First-principles data

YNiIn2 (space group Cmcm), r2SCAN structure, axes a < c < b | HSE06 + Boltzmann transport with a constant mean free path (remark: the same calculation in r2SCAN missed its lab check) | ordinary Hall coefficient R0 at 295 K in a weak field parallel to a (negative for electron-like carriers) 2.93 ×10⁻¹⁰ m³/C | ordinary low-field Hall coefficient RH for B ∥ b at 295 K (negative for electrons) 4.98 ×10⁻¹⁰ m³/C | ordinary weak-field Hall coefficient at 295 K with the field along the c axis (negative for electron-like carriers) 2.86 ×10⁻¹⁰ m³/C | ordinary Hall coefficient R0 in the weak-field limit at 295 K, averaged over directions (negative for electron-like carriers) 3.59 ×10⁻¹⁰ m³/C
titanium tin carbide MAX phase | r2SCAN + Boltzmann transport with electron-phonon scattering (remark: this method missed its lab check on Hall coefficients for a constant mean free path; so anisotropic that a polycrystal's value can lie far from the mean) | ordinary Hall coefficient R0 at 295 K in a weak field parallel to a (negative for electron-like carriers) -2.75 ×10⁻¹⁰ m³/C | ordinary weak-field Hall coefficient at 295 K with the field along the c axis (negative for electron-like carriers) -1.07 ×10⁻¹⁰ m³/C | ordinary Hall coefficient R0 in the weak-field limit at 295 K, averaged over directions (negative for electron-like carriers) -2.19 ×10⁻¹⁰ m³/C | Hall mobility μH limited by electron-phonon scattering (T = 295 K, from orientationally averaged quantities) 16 cm² V⁻¹ s⁻¹
BaPtP (space group P2_13), r2SCAN structure | r2SCAN with spin–orbit coupling + Boltzmann transport with a constant mean free path (remark: the same calculation in r2SCAN missed its lab check; the mean Hall coefficient's sign depends on the scattering that is assumed) | ordinary Hall coefficient for ωcτ ≪ 1 at 295 K (RH < 0 for electrons) 16.6 ×10⁻¹⁰ m³/C
Ni3C (space group R-3c), r2SCAN structure | PBEsol + Boltzmann transport with a constant relaxation time (remark: the same calculation in r2SCAN missed its lab check on Hall coefficients for a constant mean free path) | ordinary Hall coefficient R0 at 295 K in a weak field parallel to a (negative for electron-like carriers) -1.20 ×10⁻¹⁰ m³/C | ordinary weak-field Hall coefficient at 295 K with the field along the c axis (negative for electron-like carriers) 1.54 ×10⁻¹⁰ m³/C | ordinary Hall coefficient R0 in the weak-field limit at 295 K, averaged over directions (negative for electron-like carriers) -0.282 ×10⁻¹⁰ m³/C
CaAl2Ge2 (space group P-3m1), r2SCAN structure | r2SCAN + Boltzmann transport with a constant relaxation time (remark: this method missed its lab check on Hall coefficients for a constant mean free path; its Fermi surface is small, so slight doping could change this greatly; the mean Hall coefficient's sign depends on the scattering that is assumed; so anisotropic that a polycrystal's value can lie far from the mean) | ordinary Hall coefficient R0 at 295 K in a weak field parallel to a (negative for electron-like carriers) 49.1 ×10⁻¹⁰ m³/C | ordinary weak-field Hall coefficient at 295 K with the field along the c axis (negative for electron-like carriers) 49.6 ×10⁻¹⁰ m³/C | ordinary Hall coefficient R0 in the weak-field limit at 295 K, averaged over directions (negative for electron-like carriers) 49.3 ×10⁻¹⁰ m³/C
MgCu2 (space group Fd-3m), r2SCAN structure | r2SCAN + Boltzmann transport with a constant relaxation time (remark: this method missed its lab check on Hall coefficients for a constant mean free path) | ordinary Hall coefficient for ωcτ ≪ 1 at 295 K (RH < 0 for electrons) -1.28 ×10⁻¹⁰ m³/C
yttrium dodecaboride (YB12) (space group Fm-3m), r2SCAN structure | r2SCAN + Boltzmann transport with a constant mean free path (remark: this method missed its lab check) | ordinary Hall coefficient for ωcτ ≪ 1 at 295 K (RH < 0 for electrons) -4.75 ×10⁻¹⁰ m³/C
silver (Ag) (space group Fm-3m), r2SCAN structure | r2SCAN with spin–orbit coupling + Boltzmann transport with a constant relaxation time (remark: the same calculation in r2SCAN missed its lab check on Hall coefficients for a constant mean free path) | ordinary Hall coefficient for ωcτ ≪ 1 at 295 K (RH < 0 for electrons) -0.852 ×10⁻¹⁰ m³/C
PtSbSe (space group P2_13), r2SCAN structure | PBEsol + Boltzmann transport with a constant mean free path (remark: the same calculation in r2SCAN missed its lab check; the mean Hall coefficient's sign depends on the scattering that is assumed) | ordinary Hall coefficient for ωcτ ≪ 1 at 295 K (RH < 0 for electrons) 1.69 ×10⁻¹⁰ m³/C
Sn4As3 (space group R-3m), r2SCAN structure | PBEsol + Boltzmann transport with a constant mean free path (remark: the same calculation in r2SCAN missed its lab check; without dispersion, so weakly bound layers or chains may lie too far apart; the mean Hall coefficient's sign depends on the scattering that is assumed) | ordinary Hall coefficient R0 at 295 K in a weak field parallel to a (negative for electron-like carriers) 2.57 ×10⁻¹⁰ m³/C | ordinary weak-field Hall coefficient at 295 K with the field along the c axis (negative for electron-like carriers) 2.66 ×10⁻¹⁰ m³/C | ordinary Hall coefficient R0 in the weak-field limit at 295 K, averaged over directions (negative for electron-like carriers) 2.60 ×10⁻¹⁰ m³/C
Ca5Ge3 (space group I4/mcm), r2SCAN structure | HSE06 + Boltzmann transport with a constant relaxation time (remark: the same calculation in r2SCAN missed its lab check on Hall coefficients for a constant mean free path; the structure isn't fully relaxed; its Fermi surface is small, so slight doping could change this greatly; a component's sign depends on the scattering that is assumed) | ordinary Hall coefficient R0 at 295 K in a weak field parallel to a (negative for electron-like carriers) -276 ×10⁻¹⁰ m³/C | ordinary weak-field Hall coefficient at 295 K with the field along the c axis (negative for electron-like carriers) -403 ×10⁻¹⁰ m³/C | ordinary Hall coefficient R0 in the weak-field limit at 295 K, averaged over directions (negative for electron-like carriers) -319 ×10⁻¹⁰ m³/C
inverse perovskite Ba3PbO, r2SCAN structure | HSE06 + Boltzmann transport with a constant mean free path (remark: the same calculation in r2SCAN missed its lab check; without dispersion, so weakly bound layers or chains may lie too far apart; its Fermi surface is small, so slight doping could change this greatly; it has a gap, or nearly one, in some functional, so may be no metal; the mean Hall coefficient's sign depends on the scattering that is assumed; may not be converged) | ordinary Hall coefficient for ωcτ ≪ 1 at 295 K (RH < 0 for electrons) -776 ×10⁻¹⁰ m³/C
Re2N (space group P6_3/mmc), r2SCAN structure | LAK + Boltzmann transport with a constant relaxation time (remark: the same calculation in r2SCAN missed its lab check on Hall coefficients for a constant mean free path) | ordinary Hall coefficient R0 at 295 K in a weak field parallel to a (negative for electron-like carriers) -1.53 ×10⁻¹⁰ m³/C | ordinary weak-field Hall coefficient at 295 K with the field along the c axis (negative for electron-like carriers) -2.25 ×10⁻¹⁰ m³/C | ordinary Hall coefficient R0 in the weak-field limit at 295 K, averaged over directions (negative for electron-like carriers) -1.77 ×10⁻¹⁰ m³/C
WP2 (space group Cmc21), r2SCAN structure, axes a < c < b | r2SCAN + Boltzmann transport with a constant relaxation time (remark: this method missed its lab check on Hall coefficients for a constant mean free path; a component's sign depends on the scattering that is assumed; so anisotropic that a polycrystal's value can lie far from the mean) | ordinary Hall coefficient R0 at 295 K in a weak field parallel to a (negative for electron-like carriers) -18.3 ×10⁻¹⁰ m³/C | ordinary low-field Hall coefficient RH for B ∥ b at 295 K (negative for electrons) -10.2 ×10⁻¹⁰ m³/C | ordinary weak-field Hall coefficient at 295 K with the field along the c axis (negative for electron-like carriers) -28.7 ×10⁻¹⁰ m³/C | ordinary Hall coefficient R0 in the weak-field limit at 295 K, averaged over directions (negative for electron-like carriers) -19.1 ×10⁻¹⁰ m³/C
CaIn2 (space group P63/mmc), r2SCAN structure | LAK + Boltzmann transport with a constant mean free path (remark: the same calculation in r2SCAN missed its lab check; the mean Hall coefficient's sign depends on the scattering that is assumed; so anisotropic that a polycrystal's value can lie far from the mean) | ordinary Hall coefficient R0 at 295 K in a weak field parallel to a (negative for electron-like carriers) -0.721 ×10⁻¹⁰ m³/C | ordinary weak-field Hall coefficient at 295 K with the field along the c axis (negative for electron-like carriers) -12.3 ×10⁻¹⁰ m³/C | ordinary Hall coefficient R0 in the weak-field limit at 295 K, averaged over directions (negative for electron-like carriers) -4.59 ×10⁻¹⁰ m³/C
LaTiGe3 (space group P63/mmc), r2SCAN structure | LAK + Boltzmann transport with a constant mean free path (remark: the same calculation in r2SCAN missed its lab check; a component's sign depends on the scattering that is assumed) | ordinary Hall coefficient R0 at 295 K in a weak field parallel to a (negative for electron-like carriers) -3.38 ×10⁻¹⁰ m³/C | ordinary weak-field Hall coefficient at 295 K with the field along the c axis (negative for electron-like carriers) -8.31 ×10⁻¹⁰ m³/C | ordinary Hall coefficient R0 in the weak-field limit at 295 K, averaged over directions (negative for electron-like carriers) -5.02 ×10⁻¹⁰ m³/C